Calculated properties

crystal	symmetry	system	theory	result
C6H14S5	C2, no. 5	at 3 GPa	HSE06+D3	theoretical energy band gap 4.78 eV
cubic potassium hexachlorostannate	-	-	r2SCAN	electron effective mass m* 0.48 m_e
In3P2As	P-4m2	P-4m2 order with 22% unlike pairs	PET-OMAD-S (machine-learned potential)	formation energy from the elements -0.20 eV atom⁻¹
Sn2SeTe	Cm	on the lattice of Pb2SeTe	HSE06	theoretical minimum direct band gap 1.216 eV; hole effective mass (harmonic mean over directions) 0.245 m_e; median optical transition energy 2.859 eV
HfZrMoTiO8	P222, no. 16	-0.8% uniaxial strain along [010]	MACE-MPA-0+D3(BJ) (machine-learned potential)	E_strain 0.651 meV per atom; σ (uniaxial, tension positive) -2.437 GPa
CrPt7	Fm-3m	-	r2SCAN	mean atomic volume 15.2 Å³ per atom
ScAuSn	Pnma, no. 62	-	HSEsol	electronic DOS in a window of about ±0.4 eV centered on the Fermi energy 0.439 states/eV per atom
NbRu	P4/nmm, no. 129	-	RPA@r²SCAN	formation energy from the elements -0.09 eV atom⁻¹
HgMgSeTe	P-4m2, no. 115	-	r2SCAN	mean atomic volume 31.1 Å³ per atom
Hf4GaGeB2	P-6m2, no. 187	-	rSCAN	electronic DOS in a window of about ±0.2 eV centered on the Fermi energy 0.416 states/eV per atom
K2HgGeSe4	I-42m	-	MACE-MPA-0+D3(BJ) (machine-learned potential)	B_0 26 GPa
sodium zinc arsenate	I-4, no. 82	-	r2SCAN	electron effective mass m* 0.43 m_e